DFT results

Within PBEsol (partly with r2SCAN force constants) + T-matrix and Boltzmann transport, a vacant Al lattice site in alpha-alumina (defects of charge -3 at 1 × 10²⁰ cm⁻³, no scattering by free electrons or holes) (remark: the same calculation in r2SCAN missed its lab check on dopants that give free carriers; the defect's scattering is probably a little low; the change in the bonds probably reaches beyond the atoms calculated; a lower structure may have been missed; this charge state may not be the stable one) is found to have an average inverse relaxation time for phonon-defect scattering at 2 THz of 1.3 ns⁻¹, an average inverse relaxation time for phonon-defect scattering at 3 THz of 6.5 ns⁻¹, an average inverse relaxation time for phonon-defect scattering at 4 THz of 22 ns⁻¹, an average inverse relaxation time for phonon-defect scattering at 6 THz of 160 ns⁻¹, an average inverse relaxation time for phonon-defect scattering at 8 THz of 180 ns⁻¹ and an average inverse relaxation time for phonon-defect scattering at 12 THz of 230 ns⁻¹.

Within HSE06 (partly with r2SCAN force constants) + T-matrix and Boltzmann transport, a Cd dopant on a Ga site in gallium nitride (defects of charge -1 at 1 × 10²⁰ cm⁻³, no scattering by free electrons or holes) (remark: the same calculation in r2SCAN missed its lab check on dopants that give free carriers; the defect's scattering is probably a little low) is found to have an average inverse relaxation time for phonon-defect scattering at 1 THz of 0.064 ns⁻¹, an average inverse relaxation time for phonon-defect scattering at 1.5 THz of 0.42 ns⁻¹, an average inverse relaxation time for phonon-defect scattering at 2 THz of 2.1 ns⁻¹, an average inverse relaxation time for phonon-defect scattering at 3 THz of 94 ns⁻¹, an average inverse relaxation time for phonon-defect scattering at 4 THz of 68 ns⁻¹ and an average inverse relaxation time for phonon-defect scattering at 6 THz of 44 ns⁻¹.

An Ir dopant on a Si site in 3C-silicon carbide (defects of charge +1 at 1 × 10²⁰ cm⁻³, no scattering by free electrons or holes) was studied in HSE06 (partly with r2SCAN force constants) + T-matrix and Boltzmann transport (remark: the same calculation in r2SCAN missed its lab check on dopants that give free carriers; the defect's scattering is probably a little low; from a small supercell, whose images affect the defect strongly), where its average inverse relaxation time for phonon-defect scattering at 2 THz equals 4.8 ns⁻¹, its average inverse relaxation time for phonon-defect scattering at 3 THz equals 170 ns⁻¹, its average inverse relaxation time for phonon-defect scattering at 4 THz equals 440 ns⁻¹, its average inverse relaxation time for phonon-defect scattering at 6 THz equals 63 ns⁻¹, its average inverse relaxation time for phonon-defect scattering at 8 THz equals 67 ns⁻¹ and its average inverse relaxation time for phonon-defect scattering at 12 THz equals 79 ns⁻¹.

Al on Zn's site in wurtzite ZnO (P63mc) (charge +1, no free-carrier scattering, 1e20 defects/cm³) was studied in r2SCAN + T-matrix and Boltzmann transport (remark: this method missed its lab check on dopants that give free carriers; the defect's scattering is probably a little low), where its average inverse relaxation time for phonon-defect scattering at 1.5 THz equals 1.3 ns⁻¹, its average inverse relaxation time for phonon-defect scattering at 2 THz equals 3.6 ns⁻¹, its average inverse relaxation time for phonon-defect scattering at 3 THz equals 21 ns⁻¹ and its average inverse relaxation time for phonon-defect scattering at 4 THz equals 40 ns⁻¹.